{"formula": "monoclinic Zr₂Ta₃Si₄", "sg": "P2₁/c, #14", "xc": "HSEsol", "mean density of states in a window of roughly ±0.4 eV centred on E_F [states/eV per atom]": 0.289}
{"formula": "trigonal LaPdHg", "sg": "P31m, #157", "case": "point defect V_Hg[0], 27-atom cell", "xc": "mBEEF", "mean density of states in a window of roughly ±0.4 eV centred on E_F [states/eV per atom]": 0.695}
{"formula": "tetragonal Mg₂Sc₂Cu", "sg": "I4/mmm, #139", "case": "point defect Mgᵢ[0], 25-atom cell", "xc": "DFT-r2SCAN", "remark": "doubtful: the average over energy may be far from the value at the Fermi level itself, and can even change the other way", "mean density of states in a window of roughly ±0.4 eV centred on E_F [states/eV per atom]": 0.731}
{"formula": "hexagonal CaPd₂Ga₃", "sg": "P6/mmm, #191", "case": "point defect Y_Ca, 1 in 6", "xc": "DFT-HSE06", "mean density of states in a window of roughly ±0.4 eV centred on E_F [states/eV per atom]": 0.351}
{"formula": "tetragonal Pd₈Sn", "sg": "I4/mmm, #139", "xc": "optPBE-vdW", "mean density of states in a window of roughly ±0.4 eV centred on E_F [states/eV per atom]": 1.079}
{"formula": "trigonal Y₃Ir₂NiAl₃", "sg": "P31m, #157", "case": "point defect V_Ir[0], 27-atom cell", "xc": "DFT-HSE06", "mean density of states in a window of roughly ±0.4 eV centred on E_F [states/eV per atom]": 0.507}
{"formula": "monoclinic Au₅Sn₂Sb₂", "sg": "C2/m, #12", "case": "point defect Sn_Sb[0], 27-atom cell", "xc": "DFT-r2SCAN", "mean density of states in a window of roughly ±0.4 eV centred on E_F [states/eV per atom]": 0.361}
{"formula": "TiPtAl", "sg": "P63/mmc", "case": "neutral Al-on-Ti antisite, 36-atom cell", "xc": "OFR2", "mean density of states in a window of roughly ±0.4 eV centred on E_F [states/eV per atom]": 0.699}
{"formula": "tetragonal NbWO₅", "sg": "P4/nmm, #129", "xc": "r2SCAN+rVV10", "mean density of states in a window of roughly ±0.4 eV centred on E_F [states/eV per atom]": 0.286}
{"formula": "marcasite-type ruthenium dinitride", "case": "point defect Cl_N, 1 in 16", "xc": "DFT-HSE06", "mean density of states in a window of roughly ±0.4 eV centred on E_F [states/eV per atom]": 0.204}
{"formula": "monoclinic La₃Rh₄Ga₂", "sg": "C2/m, #12", "xc": "MS-B86bl", "mean density of states in a window of roughly ±0.4 eV centred on E_F [states/eV per atom]": 0.604}
{"formula": "Ni3ZnC", "sg": "Pm-3m", "case": "Ge substituting for C, 1 in 8", "xc": "DFT-HSE06", "mean density of states in a window of roughly ±0.4 eV centred on E_F [states/eV per atom]": 0.310}
{"formula": "orthorhombic Sr₂Rh₅Ge₄", "sg": "Fmmm, #69", "xc": "OFR2", "mean density of states in a window of roughly ±0.4 eV centred on E_F [states/eV per atom]": 0.397}
{"formula": "Nb2MnPd9", "sg": "P4/mmm", "xc": "DFT-r2SCAN", "mean density of states in a window of roughly ±0.4 eV centred on E_F [states/eV per atom]": 0.560, "spin polarization ratio near the Fermi energy [%]": 8.91, "maximum atom-resolved spin moment [μ_B]": 4.427}
{"formula": "YScPd", "sg": "Pnma", "xc": "DFT-PBEsol", "mean density of states in a window of roughly ±0.4 eV centred on E_F [states/eV per atom]": 1.071, "shear modulus (VRH average) [GPa]": 23.34, "Young's modulus (Voigt–Reuss–Hill average) [GPa]": 63.78, "Poisson's ratio from the Hill-averaged bulk and shear moduli": 0.366, "polycrystalline longitudinal elastic wave velocity v_l [km s⁻¹]": 4.284, "aggregate shear-wave velocity V_S [km s⁻¹]": 1.967}
{"formula": "orthorhombic Hf₃Ti₂W", "sg": "Cmmm, #65", "xc": "DFT-PBEsol", "mean density of states in a window of roughly ±0.4 eV centred on E_F [states/eV per atom]": 1.531}
{"formula": "tetragonal MnPd₆Sb", "sg": "P4/mmm, #123", "xc": "DFT-r2SCAN", "mean density of states in a window of roughly ±0.4 eV centred on E_F [states/eV per atom]": 0.615, "spin polarization ratio near the Fermi energy [%]": 0.18, "maximum atom-resolved spin moment [μ_B]": 4.200}
{"formula": "zeta′-Au₅Sn", "case": "point defect Pb_Au (next to 9 Au and 3 Sn), 1 in 20", "xc": "DFT (LDA)", "remark": "doubtful", "mean density of states in a window of roughly ±0.4 eV centred on E_F [states/eV per atom]": 0.293}
{"formula": "orthorhombic WReS₄", "sg": "Pmmn, #59", "xc": "HSEsol", "mean density of states in a window of roughly ±0.4 eV centred on E_F [states/eV per atom]": 0.311}
{"formula": "orthorhombic In₃GaN₂As₂", "sg": "Amm2, #38", "xc": "DFT-HSE06", "mean density of states in a window of roughly ±0.4 eV centred on E_F [states/eV per atom]": 0.098}
{"formula": "hexagonal La₂Cu₃Si", "sg": "P6₃/mmc, #194", "xc": "DFT-HSE06", "mean density of states in a window of roughly ±0.4 eV centred on E_F [states/eV per atom]": 0.322}
{"formula": "trigonal HfZr₃P₄", "sg": "P3m1, #156", "xc": "r2SCAN-L", "mean density of states in a window of roughly ±0.4 eV centred on E_F [states/eV per atom]": 0.315}
{"formula": "orthorhombic Ba₅Ga₂Sb", "sg": "Fmmm, #69", "case": "point defect V_Ba[0] (site 1 of 3), 32-atom cell", "xc": "DFT (LDA)", "mean density of states in a window of roughly ±0.4 eV centred on E_F [states/eV per atom]": 0.848}
{"formula": "triclinic Sc₅Ir₃", "sg": "P1̄, #2", "case": "point defect Hᵢ[0], 32-atom cell", "xc": "r2SCAN+SOC", "mean density of states in a window of roughly ±0.4 eV centred on E_F [states/eV per atom]": 0.633}
{"formula": "hexagonal CaGaSn", "sg": "P6₃/mmc, #194", "case": "point defect V_Ga[0], 36-atom cell", "xc": "DFT-PBEsol", "mean density of states in a window of roughly ±0.4 eV centred on E_F [states/eV per atom]": 0.236}
{"formula": "La4Ge3", "sg": "I-43d", "case": "neutral Ge interstitial, 28-atom cell", "xc": "DFT-PBEsol", "mean density of states in a window of roughly ±0.4 eV centred on E_F [states/eV per atom]": 0.626}
{"formula": "orthorhombic Ti₂NbAl₉", "sg": "Immm, #71", "xc": "optB88-vdW", "mean density of states in a window of roughly ±0.4 eV centred on E_F [states/eV per atom]": 0.372}
{"formula": "Zr5Ta3C4", "sg": "Cm", "xc": "r2SCAN+SOC", "mean density of states in a window of roughly ±0.4 eV centred on E_F [states/eV per atom]": 0.540}
{"formula": "monoclinic Pt₅Pd₇", "sg": "Cm, #8", "case": "point defect Ni_Pd (site 4 of 7), 1 in 21", "xc": "DFT-r2SCAN", "mean density of states in a window of roughly ±0.4 eV centred on E_F [states/eV per atom]": 1.336, "spin polarization ratio near the Fermi energy [%]": -19.40}
{"formula": "tetragonal ScRh₂NiB", "sg": "P4/mmm, #123", "case": "point defect Ru_Rh, 1 in 12", "xc": "DFT-HSE06", "mean density of states in a window of roughly ±0.4 eV centred on E_F [states/eV per atom]": 0.266}
{"formula": "orthorhombic Ta₇Mo", "sg": "Pmmm, #47", "xc": "mBEEF", "mean density of states in a window of roughly ±0.4 eV centred on E_F [states/eV per atom]": 1.157}
{"formula": "trigonal HfTi₂MoN₄", "sg": "P3̄m1, #164", "xc": "DFT-r2SCAN", "mean density of states in a window of roughly ±0.4 eV centred on E_F [states/eV per atom]": 0.448}